DFT results

A surface Hf atom (bonded to 6 O, and to Cl of the adsorbate; 1.8 Å below the adsorbate-free surface's top heavy atom; one of 2 alike) beside intact adsorbed InCl3 on hydroxylated monoclinic HfO2(-111), with 2.3 terminal OH and 2.3 bridging OH per nm² (coverage 0.76 per nm²) was studied in r2SCAN on r2SCAN+rVV10 geometries, where its Bader atomic charge q(Hf) in the electronic ground state equals 2.64 e, its Bader charge of Hf with the core hole (hole charge included) equals 2.77 e and its spread of initial-state Hf 4f7/2 binding-energy shifts over like sites (maximum minus minimum) equals 0.10 eV.